Calculated properties

We ran RPBE against the same mixture relaxed again on Sr3Y8CuF32 (strontium yttrium copper fluoride) (No. 8) (compare: mixture) and found that its RPBE reaction energy for formation from the competing phases is 25 meV per atom. When NaDyO2 (sodium dysprosium oxide) (No. 166) is calculated with r2SCAN+rVV10, the electron effective mass for density of states calculations is 0.85 m_0, the density of states effective mass of holes mdh is 9.49 m_0, the minimum energy separation to the next conduction band for states near the CBM is 1.90 eV, the minimum directional electron effective mass is 0.59 m_0, the m*e along the heaviest axis is 0.74 m_0 and the abs(Ec↑ − Ec↓) is 0.00 eV. When Ca24IrSb7(BO3)8 (No. 164) is calculated with r2SCANh, the formation energy per atom is -2.56 eV atom⁻¹. We ran HSEsol on Sr8CuIn14PSe16S16 (No. 6) and found that its bandgap calculated with spin–orbit coupling (SOC) is 1.81 eV, its mass density is 4.68 g/cm³ and its energy above the lowest-energy combination of other phases is 46 meV per atom. When Zn3Ga10As4Te12 (P-43n) is calculated with r2SCAN+rVV10, the net magnetization is 0.00 μ_B/atom. When PbScIn9Hf(BO3)12 (No. 143) is calculated with r2SCAN, the calculated smallest valence-to-conduction band separation at the same k-point is 3.11 eV. We ran a learned potential, on a structure that the potential relaxed and DFT didn't on TaVC2 (tantalum vanadium carbide) (No. 194) and found that its volume of the MLFF-optimized structure without DFT optimization is 9.99 Å^3/atom, its energy of formation ΔEf from a machine-learned interatomic potential at the geometry optimized with that potential rather than DFT is -0.564 eV atom⁻¹ and its energy relative to competing phases from a machine-learning potential, on a geometry optimized with the potential but not with DFT is 69 meV per atom. We ran RPBE on Sc2CoNi2Si (scandium cobalt nickel silicide) (No. 63) and found that its RPBE adsorption energy of H is -0.55 eV, its *NH2 adsorption energy ΔE from RPBE is -0.95 eV and its energy of adsorption of H minus that of NH2 using the Hammer–Hansen–Nørskov revised PBE (RPBE) functional is 0.40 eV.